Computed values

A sheet of SnGeSSe was studied in PBEsol (remark: doubtful), where its electron affinity χ equals 3.87 eV.
tetragonal MoCSi (I4mm, tetragonal) (+1% biaxial strain parallel to (001)) was studied in PET-MAD-S 1.6 (machine-learned potential), where its atomic volume equals 12.5 Å³ per atom.
Within PET-OMat-S (machine-learned potential), AgScS2 (R3m) is found to have a formation enthalpy of -1.23 eV atom⁻¹.
B2 TiPt was studied in LDA, where its formation enthalpy equals -0.77 eV atom⁻¹.